First-principles data

compound & space group & method & density of states within about 0.4 eV of the Fermi level [states/eV per atom] \\
\hline
CuPb₄Se₄S₄ & #160 & r²SCAN & 0.438 \\